DFT results

Calculations on ScAlN2 (P4/mmm) (at 1.5 GPa) with sX-LDA yield a calculated smallest direct gap of 1.566 eV. Calculations on SrAl$_2$S$_4$ (I422, No. 97) with HSE06 yield a calculated smallest direct gap of 5.016 eV. Calculations on GaNbO$_4$ (P2$_1$2$_1$2, No. 18) with evGW0@r2SCAN yield a calculated smallest direct gap of 4.017 eV. Calculations on Zn$_2$TiSnO$_6$ (R3, No. 146) (same cell size and shape as Zn$_2$HfSnO$_6$) with r2SCAN+rVV10 yield a calculated smallest direct gap of 3.121 eV. With evGW0@PBEsol, we obtain for PdPbF$_6$ (R$\bar{3}$m, No. 166) a calculated smallest direct gap of 4.760 eV. Experiment gives unstrained AlSb (F-43m) a smallest direct gap of 2.3 eV (300 K). With r²SCAN, we obtain for AlSb (F$\bar{4}$3m, No. 216) (+2% strain along the [110] axis, no transverse cell relaxation) a calculated smallest direct gap of 1.760 eV. Calculations on NaICl$_2$ (C2/c, No. 15) with HSE06 yield a calculated smallest direct gap of 2.821 eV. Calculations on Mg$_2$Zn$_5$Te$_7$ (R3m, No. 160) with CAM-B3LYP yield a calculated smallest direct gap of 4.742 eV. Calculations on Mg2ZnCdPt2O8 (Imm2) with DD-RSH-CAM yield a calculated smallest direct gap of 3.991 eV. Calculations on RbZnAlBr$_6$ (P312, No. 149) with GGA-PBEsol yield a calculated smallest direct gap of 3.471 eV. With SCAN, we obtain for NaHSe (R$\bar{3}$m, No. 166) a calculated smallest direct gap of 3.121 eV. Calculations on InAl$_2$P$_3$ (P3m1, No. 156) (pressurized to 2 GPa) with HSE06 yield a calculated smallest direct gap of 2.908 eV.